DFT results

With DFT (r2SCAN), we obtain for a neutral indium-site vacancy (site 1 of 4) in BaMg4In8 [C2/m] (26-atom supercell) a mean outward relaxation of the nearest neighbours around the defect of -0.045 Å and a maximum host-atom displacement of 0.186 Å.
Calculations on a neutral germanium-on-aluminum antisite (next to 3 Ge and 1 Pt) in Y2PtAl6Ge4 [R-3m] (52-atom supercell) with DFT (r2SCAN) yield a mean outward relaxation of the nearest neighbours around the defect of 0.023 Å and a maximum host-atom displacement of 0.065 Å.
Calculations on a neutral nitrogen-site vacancy in RaThN2 [P63/mmc] (32-atom supercell) with DFT (r2SCAN) yield a mean outward relaxation of the nearest neighbours around the defect of 0.089 Å and a maximum host-atom displacement of 0.092 Å.
With hybrid DFT (HSE06), we obtain for a neutral silicon-on-zinc antisite in Zn2GeSi2O8 [C2/m] (39-atom supercell) a mean outward relaxation of the nearest neighbours around the defect of 0.060 Å and a maximum host-atom displacement of 0.340 Å.